DFT results

compound; system; theory; remark; result
polar orthorhombic ZrO₂ (space group 29) with cation-site Nd at 6.25% and compensating O vacancies on 1.56% of the O sublattice; ε = -2% (biaxial), (111) film, Zr₃₀Nd₂O₆₃ SQS supercell, uniform P reversal, oxygen moving across the cation planes via a Pbcm structure; r²SCAN; not checked against measurements; "activation barrier for ferroelectric switching 126.8 meV per formula unit; energy difference between the reversed and initial states at fixed dopant positions 11.9 meV per formula unit; c-axis spontaneous polarization, half the polarization change on switching 66.4 μC/cm2"
polar orthorhombic (Pca21) ZrO2 with Si on 3.12% of the cation sites and Ti on 3.12% of the cation sites; stress-free, one quasi-random Zr30SiTiO64 cell, uniform polarization reversal through the tetragonal structure; HSE06 on r2SCAN+rVV10 geometries; "not checked against measurements; the polar phase is strongly distorted"; activation barrier for ferroelectric switching 20.2 meV per formula unit